| compound | case | theory | remark | result |
|---|---|---|---|---|
| amorphous Ga-Zn oxide (Ga:Zn = 1:5) | hydroxyl's O at interstitial H (charge -1; with two electrons trapped on metals) | LAK on r²SCAN geometries | such values missed their lab check; a learned potential made the glass; some sites may ionize in a larger cell; most sites include a lasting rearrangement of the glass; most sites are probably less stable than at charge +1 | size of the quadrupole coupling C_Q of ¹⁷O (mean over the 20 sites where it's bonded to 3 Zn) 5.36 MHz |
| H-terminated 4H-SiC(0001) (one H per surface Si atom) | etch step (*C)3Si• + HF(g) → (*C)3SiF + H(g) (the dangling bond taking F from HF), 0.98 nm² cell | HSE06-D3(BJ)//r²SCAN+rVV10 | this method missed its lab check on barriers; a lower path may exist; on the hexagonally stacked one of this polytype's two terraces; semilocal DFT tends to lower or remove radicals' barriers | activation barrier (from the adsorbed state) 1.05 eV; transition-state energy (relative to the separated reactants) 0.85 eV; reverse barrier (from the adsorbed products) 1.28 eV |